[r2SCAN meta-GGA] MnFe2Co3 (Pmmm): D(E) averaged from about 0.2 eV below to about 0.2 eV above EF = 0.904 states/eV per atom, spin polarisation in the vicinity of the Fermi level = -49.62 %, largest on-site spin moment = 2.972 Bohr magnetons
[DFT-LDA] Ga3AuLa (I-4m2): D(E) averaged from about 0.2 eV below to about 0.2 eV above EF = 0.265 states/eV per atom